Within RPBE, N at the Σ = 9 (114)[1-10] symmetric tilt grain boundary in bcc Mo (solute coverage of 1.19 nm⁻²) (remark: the same calculation in r2SCAN missed its lab check) is found to have an E_seg at the most stable site (reference: most stable site in bulk Mo, negative = bound) of -2.02 eV.
Within optB88-vdW//r2SCAN+rVV10, the reaction O-H* + Ru(tmm)(CO)3 → O-Ru(CO)3(tmm·H)* (Ru(tmm)(CO)3 = tricarbonyl(trimethylenemethane)ruthenium) at a full inhibitor layer of (dimethylamino)trimethylsilane (bound by SiMe3(NMe2) + H* → SiC3H9* + C2H7N; 2.7 per nm²) on model native oxide of Mo: a-MoO3, 4.1 OH nm⁻² (supercell area of 1.46 nm²) (remark: not checked against measurements; a surface atom is drawn up, over an unknown barrier; one patch of a glass that a learned potential made) is found to have a reaction energy from the separated reactants to the adsorbed products of -0.23 eV.
Within ωB97X-D3(BJ), BBr3 + HCOOH → BBr2OCHO + HBr (gas-phase protonolysis) is found to have a first reactant's reacting B–Br bond length of 1.89 Å, a MBO of the reacting B–Br bond in reactant 1 of 1.38, a first reactant's Hirshfeld charge on boron of 0.09 e, a d(H–O) of the reacting bond in the second reactant of 0.97 Å and a Mayer bond order of the second reactant's reacting hydrogen–oxygen bond of 0.95.
Within r²SCAN, the bcc Mo(110)/melt-quenched Ta2N/bcc Mo(110) junction with a Ta2N thickness of about 10 Å (lowest-energy structure of 3 small-cell samples, stack written from bottom to top, close-packed directions parallel) (remark: this method missed its lab check; a learned potential made the glass; the film has reacted with the leads; it has moments that may be an artifact) is found to have a rigid work of separation at the weakest rigid cut of 5.14 J m-2, a work of separation after relaxation at the weakest rigid cleavage plane of 3.88 J m-2, a rigid W_sep between the lower Mo and the Ta2N of 5.59 J m-2 and a rigid W_sep between the Ta2N and the upper Mo of 6.13 J m-2.